Computed values

| crystal | symmetry | method | result |
|---|---|---|---|
| monoclinic sodium zinc bromide Na4ZnBr6 | Cc, no. 9 | r2SCAN+rVV10 | V_zz(Zn) -2.03 ×10²¹ V/m²; zinc electric field gradient (EFG) asymmetry parameter 0.95; absolute value of the nuclear quadrupole coupling constant of zinc 6.00 MHz; highest zero-field quadrupole resonance frequency of the Zn nuclei 1.60 MHz |
| monoclinic BaPbSiS4 | P2_1/m, no. 11 | r2SCAN+rVV10 | V_zz(Ba) 4.25 ×10²¹ V/m²; barium electric field gradient (EFG) asymmetry parameter 0.55; absolute value of the nuclear quadrupole coupling constant of barium 24.2 MHz; highest zero-field quadrupole resonance frequency of the Ba nuclei 12.7 MHz; V_zz(Pb) 19.3 ×10²¹ V/m²; lead electric field gradient (EFG) asymmetry parameter 0.23 |
| monoclinic Sc-Pd-Zn compound Sc2PdZn6 | C2/m, no. 12 | r2SCAN meta-GGA | V_zz(Sc) 1.71 ×10²¹ V/m²; scandium electric field gradient (EFG) asymmetry parameter 0.49; absolute value of the nuclear quadrupole coupling constant of scandium 9.10 MHz; highest zero-field quadrupole resonance frequency of the Sc nuclei 1.90 MHz; V_zz(Pd) 1.69 ×10²¹ V/m²; palladium electric field gradient (EFG) asymmetry parameter 0.41 |
| monoclinic calcium zinc iridium oxide CaZn2IrO6 | C2/c, no. 15 | r2SCAN meta-GGA | V_zz(Ca) 3.23 ×10²¹ V/m²; calcium electric field gradient (EFG) asymmetry parameter 0.53; absolute value of the nuclear quadrupole coupling constant of calcium 3.19 MHz; highest zero-field quadrupole resonance frequency of the Ca nuclei 0.664 MHz; V_zz(Zn) 3.66 ×10²¹ V/m²; zinc electric field gradient (EFG) asymmetry parameter 0.71 |
| tetragonal Sc2Ti2Ge2N | I4/mmm, no. 139 | r2SCAN meta-GGA | V_zz(Sc) -3.12 ×10²¹ V/m²; scandium electric field gradient (EFG) asymmetry parameter 0.04; absolute value of the nuclear quadrupole coupling constant of scandium 16.6 MHz; highest zero-field quadrupole resonance frequency of the Sc nuclei 3.56 MHz; V_zz(Ti) -10.1 ×10²¹ V/m²; titanium electric field gradient (EFG) asymmetry parameter 0.04 |
| tetragonal barium thorium fluoride Ba2ThF8 | I4/mmm, no. 139 | r2SCAN meta-GGA | V_zz(Ba) 4.87 ×10²¹ V/m²; barium electric field gradient (EFG) asymmetry parameter 0.00; absolute value of the nuclear quadrupole coupling constant of barium 27.8 MHz; highest zero-field quadrupole resonance frequency of the Ba nuclei 13.9 MHz; V_zz(Th) -11.9 ×10²¹ V/m²; thorium electric field gradient (EFG) asymmetry parameter 0.00 |
| orthorhombic palladium tin germanide Pd8SnGe2 | Immm, no. 71 | r2SCAN meta-GGA | V_zz(Sn) -3.73 ×10²¹ V/m²; tin electric field gradient (EFG) asymmetry parameter 0.75; V_zz(Ge) 5.09 ×10²¹ V/m²; germanium electric field gradient (EFG) asymmetry parameter 0.23; absolute value of the nuclear quadrupole coupling constant of germanium 24.1 MHz; highest zero-field quadrupole resonance frequency of the Ge nuclei 4.00 MHz |
| monoclinic C6H4N2O4 | P2_1/c, no. 14 | r2SCAN+rVV10 | V_zz(N) -2.41 ×10²¹ V/m²; nitrogen electric field gradient (EFG) asymmetry parameter 0.04; absolute value of the nuclear quadrupole coupling constant of nitrogen 1.19 MHz; highest zero-field quadrupole resonance frequency of the N nuclei 0.906 MHz |
| orthorhombic barium palladium germanide Ba2Pd5Ge4 | Cmce, no. 64 | r2SCAN meta-GGA | V_zz(Ba) 12.6 ×10²¹ V/m²; barium electric field gradient (EFG) asymmetry parameter 0.87; absolute value of the nuclear quadrupole coupling constant of barium 71.8 MHz; highest zero-field quadrupole resonance frequency of the Ba nuclei 40.2 MHz; V_zz(Ge) 8.12 ×10²¹ V/m²; germanium electric field gradient (EFG) asymmetry parameter 0.23 |
| monoclinic Fe-Ni-Pd-Pt compound Fe4NiPd2Pt2 | C2/m, no. 12 | r2SCAN meta-GGA | V_zz(Ni) 1.36 ×10²¹ V/m²; nickel electric field gradient (EFG) asymmetry parameter 0.42; absolute value of the nuclear quadrupole coupling constant of nickel 5.33 MHz; highest zero-field quadrupole resonance frequency of the Ni nuclei 2.74 MHz; V_zz(Pd) -2.05 ×10²¹ V/m²; palladium electric field gradient (EFG) asymmetry parameter 0.57 |
| NaSbSeS | R3m | r2SCAN meta-GGA | V_zz(Na) -0.173 ×10²¹ V/m²; sodium electric field gradient (EFG) asymmetry parameter 0.00; absolute value of the nuclear quadrupole coupling constant of sodium 0.434 MHz; highest zero-field quadrupole resonance frequency of the Na nuclei 0.217 MHz; V_zz(Sb) 0.99 ×10²¹ V/m²; antimony electric field gradient (EFG) asymmetry parameter 0.00 |
| tetragonal La-In-Bi compound La8InBi5 | I-4, no. 82 | r2SCAN+rVV10 | V_zz(In) 0.59 ×10²¹ V/m²; indium electric field gradient (EFG) asymmetry parameter 0.00; absolute value of the nuclear quadrupole coupling constant of indium 11.1 MHz; highest zero-field quadrupole resonance frequency of the In nuclei 1.84 MHz |
| orthorhombic cesium potassium lead oxide CsKPbO3 | Cmcm, no. 63 | r2SCAN meta-GGA | V_zz(Cs) 12.6 ×10²¹ V/m²; cesium electric field gradient (EFG) asymmetry parameter 0.42; absolute value of the nuclear quadrupole coupling constant of cesium 1.04 MHz; highest zero-field quadrupole resonance frequency of the Cs nuclei 0.219 MHz; V_zz(K) -1.71 ×10²¹ V/m²; potassium electric field gradient (EFG) asymmetry parameter 0.57 |
| tetragonal La-Ag-Zn-In compound La2AgZn4In3 | P-4m2, no. 115 | r2SCAN meta-GGA | V_zz(La) 5.50 ×10²¹ V/m²; lanthanum electric field gradient (EFG) asymmetry parameter 0.47; absolute value of the nuclear quadrupole coupling constant of lanthanum 27.4 MHz; highest zero-field quadrupole resonance frequency of the La nuclei 5.74 MHz; V_zz(Ag) -1.46 ×10²¹ V/m²; silver electric field gradient (EFG) asymmetry parameter 0.00 |
| tetragonal ThTcAsN | P4/nmm, no. 129 | r2SCAN meta-GGA | V_zz(Th) 14.2 ×10²¹ V/m²; thorium electric field gradient (EFG) asymmetry parameter 0.00; absolute value of the nuclear quadrupole coupling constant of thorium 1068 MHz; highest zero-field quadrupole resonance frequency of the Th nuclei 320 MHz; V_zz(Tc) 3.23 ×10²¹ V/m²; technetium electric field gradient (EFG) asymmetry parameter 0.00 |
| trigonal thallium gallium uranium chloride TlGaUCl6 | P-31c, no. 163 | r2SCAN+U | V_zz(Cl) -3.89 ×10²¹ V/m²; chlorine electric field gradient (EFG) asymmetry parameter 0.75; absolute value of the nuclear quadrupole coupling constant of chlorine 7.69 MHz; highest zero-field quadrupole resonance frequency of the Cl nuclei 4.19 MHz |